First-principles data

wolframite-type scandium tantalate, element: O
functional: HSE06, with a core hole and no reference
mean O 1s binding energy with a core hole in HSE06: 526.32 eV